HSE06 on r2SCAN geometries run on In-Ga-Zn oxide (amorphous, 1:2:1 metal atomic ratio), Zn atom (bonded to 4 O; 3.46 Å from the defect) at an O vacancy holding one H (charge +1; as H on metal; the missing O was bonded to 1 In, 1 Ga and 1 Zn; nearest metals Ga at 1.8 Å, Zn at 2.3 Å, In at 2.6 Å, Ga at 3.2 Å and Zn at 3.3 Å) (remark: such values missed their lab check; a learned potential made the glass; the sign means little, as η is near 1) finished: C_Q(⁶⁷Zn) = -20.3 MHz
dielectric-dependent range-separated hybrid r2SCAN run on OH substituting for Te in freestanding single-layer GaTe (remark: such values missed their lab check) finished: charge-state transition level (+1/0) referenced to the VBM = 1.33 eV, charge-state transition level (+1/0) under the CBM = 1.51 eV, CTL (+1/0) w.r.t. vacuum = -4.76 eV, charge-state transition level (0/-1) referenced to the VBM = 1.75 eV, charge-state transition level (0/-1) under the CBM = 1.08 eV, CTL (0/-1) w.r.t. vacuum = -4.34 eV
DFT (r2SCAN) run on α-quartz SiO2 (space group P3221), C on Si's site next to interstitial H, net spin 1 μB at charge 0 and 0 μB at charge -1, in a metastable form at charge -1 (remark: it has rearranged away from the named sites; one charge is never the lowest (negative U); such values missed their lab check) finished: Franck–Condon shift dFC in charge state 0, from the geometry of charge state -1 = 2.07 eV, S (q = 0, from the q = -1 geometry) = 37, ħω_eff, charge state q = 0, along the 0/-1 configuration coordinate = 50 meV, Franck–Condon shift dFC in charge state -1, from the geometry of charge state 0 = 1.89 eV, S (q = -1, from the q = 0 geometry) = 31, ħω_eff, charge state q = -1, along the 0/-1 configuration coordinate = 55 meV
PBEsol on rescaled r2SCAN geometries run on ruthenium (Ru) (space group P6_3/mmc), substitutional Cu-Cu pair on Ru sites, 96-site cell, d_pair = 3.78 Å, site-to-site distance 3.79 Å, 4 host neighbors in common (remark: the same calculation in r2SCAN missed its lab check on indium's pairs in Cu and Ag) finished: pair binding energy (positive when binding is favorable) = 0.014 eV
r2SCAN+rVV10//rev-vdW-DF2 run on OOH on the (111) surface of iridium precovered with 9.7 oxygen atoms per nm², supercell area of 1.03 nm² (remark: the same calculation in rev-vdW-DF2 missed its lab check on clean surfaces; the layer rearranges into a higher form than its reference, and a lower one may exist; an adsorbed state may be short-lived; the search may have missed a lower arrangement of the layer) finished: adsorption energy relative to that on the clean surface (positive = destabilized) = 0.38 eV
HSE06 on r2SCAN geometries run on In-Ga-Zn oxide (amorphous, 2:1:3 metal atomic ratio), Ga atom (bonded to 4 O; 2.76 Å from the defect) at interstitial H (charge +1; as a hydroxyl; nearest metals Zn at 2.6 Å, Ga at 2.8 Å, In at 2.8 Å, In at 2.8 Å and Ga at 2.9 Å) (remark: such values missed their lab check; a learned potential made the glass; includes a lasting rearrangement of the glass) finished: C_Q (e²qQ/h) of ⁷¹Ga = -13.4 MHz
PBEsol + defect scattering theory run on ZrAl (space group Cmcm), N in an interstitial position adjacent to a Zr monovacancy (remark: not checked against measurements; only metastable, as the same atoms are lower as a pair) finished: isotropic average of the dilute-limit defect resistivity per at.% = 52.7 μΩ cm per at.%
LAK on r2SCAN geometries run on amorphous GaZnO_x (Ga/Zn = 1/1), O atom (neighbours Ga at 1.87 Å (which has 4 O), Ga at 1.93 Å (4 O), Zn at 1.97 Å (3 O), Ga at 2.19 Å (5 O); 3.08 Å from the defect) at interstitial H (charge -1; as H on metal; nearest metals Zn at 1.6 Å, Zn at 2.2 Å, Zn at 2.4 Å, Zn at 2.8 Å and Ga at 2.8 Å) (remark: such values missed their lab check; a learned potential made the glass; usually not the lowest form at this charge; includes a lasting rearrangement of the glass) finished: ¹⁷O C_Q = 2.58 MHz, EFG asymmetry parameter η = 0.68
DFT (PBEsol) run on α-In2Se3-type monolayer of Al2Se3 at the transition state of uniform reversal with its dipole like the polar form's, bottom metal fourfold, top metal sixfold, vertical external field D/ε0, field positive when up, atoms frozen (remark: not checked against measurements) finished: E(-2 V/nm) − E_polar(-2 V/nm) = 76.03 meV per 5-atom cell, E(-1 V/nm) − E_polar(-1 V/nm) = 71.65 meV per 5-atom cell, E(-0.4 V/nm) − E_polar(-0.4 V/nm) = 69.05 meV per 5-atom cell, E(0 V/nm) − E_polar(0 V/nm) = 67.32 meV per 5-atom cell, E(0.4 V/nm) − E_polar(0.4 V/nm) = 65.61 meV per 5-atom cell, E(1 V/nm) − E_polar(1 V/nm) = 63.07 meV per 5-atom cell
BEEF-vdW on rev-vdW-DF2 geometries run on bare θ-TaN(0001), ending in Ta, ordered monolayer of the thiol C12H26S (R-SH → RS* + ½ H2, R = dodecyl), 4.48 molecules per nm², 1 per cell (remark: not checked against measurements; the uncoated surface has a lower, rebuilt form) finished: per-molecule reaction energy ΔEr (from the uncoated surface and gaseous reactant, ΔEr < 0 favorable) = -3.22 eV
HSE06-D3(BJ)//r2SCAN+rVV10 run on β-ZrF4(100) plus one ZrF4 formula unit, reaction Zr(acnac)* + F* + Hacnac(g) → Zr(acnac)2* + HF(g) (acnac = 4-iminopent-2-en-2-olate) at the added Zr atom (originally bonded to 6 F), 1.54 nm² supercell (remark: not checked against measurements) finished: ΔE of ligand uptake = -0.69 eV
TASK on r2SCAN geometries run on substitutionally Br-doped w-CdSe (P6_3mc), Br on 6.25% of the Se sites, 1.1×10²¹ cm⁻³, neutral dopants in a periodic supercell, lattice constants fixed at the undoped r2SCAN+rVV10 values, without SOC (remark: not checked against measurements) finished: dopant scattering strength for electrons 0.98 eV from the band edge at scattering vector 0.45 Å⁻¹, as rms matrix element times cell volume = 50 eV Å³
PBEsol on r2SCAN geometries run on Sb-for-Ta substitution in amorphous Cu50Ta50, site-averaged (remark: the same calculation in r2SCAN missed its lab check; a learned potential made the glass; only 2 sites gave a value; sites were chosen for an easy hop of the host's atom) finished: ΔEa vs Ta self-diffusion, vacancy hop (barrier difference − binding) = -0.41 eV
rev-vdW-DF2 run on clean (111) surface of rhodium, band of the antisymmetric C-H stretch of CH2 bonded to C and Zn (mixed with the antisymmetric C-H stretch of CH3 bonded to C; one mode per cell) at the reacting site after the step ZnEt2 → ZnEt* + Et*, 1.0 nm² surface cell (remark: not checked against measurements; the product may have lower forms) finished: absolute IR intensity A per cell (E-field perpendicular to the surface) = 0.2 km/mol
HSE06 on r2SCAN geometries run on In-Ga-Zn oxide (amorphous, 5:1:3 metal atomic ratio), O atom (bonded to 1 In, 1 Ga and 1 Zn at 1.87 to 2.07 Å), sample 5, generated by quenching, no defect introduced (remark: such values missed their lab check; a learned potential made the glass) finished: ¹⁷O C_Q = 5.41 MHz
hybrid DFT (HSE06) run on ZnTe (space group F-43m), P on Te's site next to interstitial H, in its lowest form at each charge (remark: the pair may not be bound; not checked against measurements) finished: Fermi level above EV at which the stable charge state changes between 0 and -2, for a hydrostatic volume change of -1.5% = 1.942 eV, Fermi level above EV at which the stable charge state changes between 0 and -2, for a hydrostatic volume change of +1.5% = 1.984 eV, charge transition level ε(0/-2) relative to the VBM at -2% biaxial strain in the (001) plane, most favorable defect orientation = 1.869 eV, charge transition level ε(0/-2) relative to the VBM at +2% biaxial strain in the (001) plane, most favorable defect orientation = 1.879 eV, thermodynamic transition level (0/-2) relative to the valence band maximum, uniaxial stress along [110] giving -1% strain, energetically preferred orientation = 1.908 eV, thermodynamic transition level (0/-2) relative to the valence band maximum, uniaxial stress along [110] giving +1% strain, energetically preferred orientation = 1.945 eV
r2SCAN ΔSCF on r2SCAN+rVV10 geometries run on bare Ge(100), with buckled dimers (p(2×2)), surface Ge atom (bonded to 3 Ge, and to C of the adsorbate; 0.4 Å below the adsorbate-free surface's top heavy atom) beside reacted AlEt3 (split into C4H10Al (on Ge) and C2H5 (on Ge)), coverage 0.78 per nm² (remark: its lab check passed, but had no case like this; a 3p hole stands in for the 3d one; other products may be lower) finished: binding energy Eb of the germanium 3d5/2 level with respect to the vacuum level of the surface without adsorbates (calibrated to one measured line) = 33.71 eV, Ge 3d5/2 BE shift from the substrate signal = -0.09 eV, Ge 3d5/2 initial-state shift vs. the substrate line = -0.25 eV, final-state contribution to the Ge 3d5/2 core-level shift relative to the substrate peak = 0.16 eV
B3LYP-D4/C-PCM run on ninth transition state in the aqueous cleavage of the Si-N bond of Si(NH2)3-N(SiH3)2 (a cluster model of silicon nitride) by HF with H3PO4, 3 further explicit waters, etchant at 1 mol/L, its parts already together, associative path; at this point: H transfer finished: Si-N bond distance (bond to the leaving group) = 1.914 angstrom, imaginary frequency magnitude = 1035 cm^-1
DFT (r2SCAN) run on In-Ga-Zn oxide (amorphous, 2:3:1 metal atomic ratio), O atom (bonded to 1 In and 2 Ga at 1.84 to 2.08 Å), sample 6, generated by quenching, no defect introduced (remark: such values missed their lab check; a learned potential made the glass; the sign means little, as η is near 1) finished: ¹⁷O C_Q = 3.85 MHz, EFG asymmetry parameter η = 0.90
HSE06+rVV10 on r2SCAN+rVV10 geometries run on one Zr atom on free-standing pristine monolayer 1T-PtS2 (remark: not checked against measurements; may not be converged; a trap on the path costs more to leave) finished: trans-sheet penetration energy barrier measured from the as-landed position = 0.50 eV
hybrid DFT (HSE06) run on cassiterite (tin dioxide), Al substituting for Sn adjacent to F substituting for O, charge +1, spin 1/2, about Cs symmetry, nucleus: O with 1 Al at 1.93 Å and 2 Sn at 2.09 to 2.11 Å, 2.66 Å from the atom with the most spin, mean of 2 alike finished: p-projected spin magnetization within the atom's PAW sphere = 0.044 electrons
r2SCAN+rVV10 + harmonic transition-state theory on rescaled rev-vdW-DF2 geometries and vibrations run on outward diffusion of H at the Si/Ti-terminated Ti5Si3(0001) surface, 2.1 H atoms/nm², from its most stable site up to 2.15 Å deep to that on the surface, no tunneling (remark: not checked against measurements; the slab may have a lower magnetic state) finished: log10 k (k in s⁻¹) at 200 °C = 12.8, log10 k (k in s⁻¹) at 300 °C = 12.8, log10 k (k in s⁻¹) at 400 °C = 12.8
transition-state theory with Eckart tunneling on r2SCAN-D4//ωB97X-D3(BJ) run on protolysis reaction MoF5(g) + (CH3)3CNH2(g) → Mo((CH3)3CNH)F4(g) + HF(g) (remark: the same calculation in ωB97M-V missed its lab check on rates; overstated, as the saddle lies below the reactants) finished: log10 of the high-pressure-limit rate constant (cm³ molecule⁻¹ s⁻¹) at 100 °C = -13.3, log10 of the high-pressure-limit rate constant (cm³ molecule⁻¹ s⁻¹) at 200 °C = -13.8, log10 of the high-pressure-limit rate constant (cm³ molecule⁻¹ s⁻¹) at 300 °C = -14.1, log10 of the high-pressure-limit rate constant (cm³ molecule⁻¹ s⁻¹) at 400 °C = -14.3
ωB97M-V/SMD//B3LYP-D4 run on the first transition state in the aqueous oxidation of the Si-Si bond of Si(SiH3)2F-SiH3 (a cluster model of silicon) by H2O2 with HF, 3 further explicit waters, etchant at 1 mol/L, its parts already together, multistep oxidation; at this point: Si-O forms and H transfer finished: bond order (Wiberg) of the Si–Si linkage to the departing fragment = 0.96, intrinsic atomic orbital (IAO) charge on the Si center = 0.56 e, q_IAO(leaving Si) = 0.38 e, Wiberg index for the partially formed Si-O bond = 0.31
PBE0-D3(BJ)/SMD//B3LYP-D4 with no outer waters run on binding of I⁻ to [Fe(H2O)6]²⁺ in aqueous solution to form [FeI(H2O)5]⁺ and H2O (remark: the same calculation in ωB97M-V/SMD missed its lab check; the method's mean absolute error on like measurements is 10.0 log units) finished: log₁₀ K_bind (25 °C) = 3.5
TASK run on O vacancy near the interfaces of Hf0.5Zr0.5O2 over SiO2 on Si(001), 4.6 Å into the amorphous Hf0.5Zr0.5O2 from interface 2, the first interface of SiO2 with Hf0.5Zr0.5O2, at a site bonded to 2 Hf + 1 Zr (remark: one site in one model; the glass itself may hold the carrier; a nearby site is lower; a lower state of another sort isn't counted; not converged with the cell's size; a lower structure may be missing; the same calculation in HSE06 missed its lab check) finished: (+2/0) charge transition level above the Si VBM = 0.94 eV
harmonic transition-state theory on r2SCAN+rVV10//rev-vdW-DF2 run on the reaction cyclo[C(CH3)CH2CH2CHCH]* → MeCpH* + H* on Hf/N-terminated HfN(100), MeCpH: 1-methylcyclopentadiene (remark: the same calculation in rev-vdW-DF2 missed its lab check on barriers) finished: base-10 logarithm of the forward reaction rate constant in s⁻¹ at 200 °C = 1.3, base-10 logarithm of the forward reaction rate constant in s⁻¹ at 300 °C = 3.5, base-10 logarithm of the forward reaction rate constant in s⁻¹ at 400 °C = 5.0, log10 of the reverse rate coefficient in s⁻¹ per surface site at 300 °C, for unit coverages of the reacting species = 0.2
DFT (r2SCAN) run on cation-codoped polar orthorhombic Hf0.5Zr0.5O2 containing La (3.12% of cation sites) and P (3.12% of cation sites), no applied stress, one SQS realization with cell contents Hf15Zr15LaPO64 (remark: not checked against measurements) finished: B_VRH = 193 GPa, VRH shear modulus = 96 GPa
r2SCAN with a full core hole run on amorphous In-Ga-Zn oxide (In:Ga:Zn = 5:1:6), O atom (neighbours Zn at 1.82 Å (which has 3 O), In at 2.09 Å (5 O), In at 2.10 Å (5 O)), defect-free, quenched sample 5, 1 eV broadening, energy scale calibrated to ZnO's measured peak (remark: not checked against measurements; a learned potential made the glass) finished: O K-edge absorption intensity at the top of peak 1 of 3 (as a cross section) = 1.06 Mb, oxygen K-edge photoabsorption cross section at peak 2 of 3 = 0.60 Mb, peak absorption cross section σ_peak at the oxygen K edge (3rd peak out of 3) = 0.46 Mb
PBEsol on HSE06 geometries run on 4H-SiC (space group P63mc), Mg on Si's site next to Sc on Si's site, 4H polytype, charge -1, spin 1, on the hexagonal site of Si and the quasi-cubic site of Si, about C1 symmetry (remark: the ground state is unsure) finished: sum of C atomic spin populations = 1.73 electrons, sum of Mg atomic spin populations = 0.07 electrons, sum of Sc atomic spin populations = 0.08 electrons, sum of Si atomic spin populations = 0.12 electrons
HSE06 on r2SCAN+rVV10 geometries run on La-doped, O-deficient Pca2_1 ZrO2 with La on 6.25% of cation sites and O vacancies on 1.56% (charge-compensating) plus 3.12% (uncompensated) of the O sites, no applied stress, one SQS realization with cell contents Zr30La2O61 (remark: not checked against measurements) finished: calculated bandgap (counting any defect levels) = 0.97 eV
ωB97M-V//ωB97X-D3(BJ) run on gas-phase reaction between Sc(N(CH3)2)3 and Si2H6 that forms ScH(N(CH3)2)2 and CH3N(CH3)SiH2SiH3 (remark: not checked against measurements) finished: heat of reaction ΔH at 298 K = 54.2 kJ mol⁻¹, ΔG_rxn (100 °C, 1 bar) = 44.3 kJ mol⁻¹, ΔG_rxn (200 °C, 1 bar) = 41.4 kJ mol⁻¹, ΔG_rxn (300 °C, 1 bar) = 38.3 kJ mol⁻¹, ΔG_rxn (400 °C, 1 bar) = 35.2 kJ mol⁻¹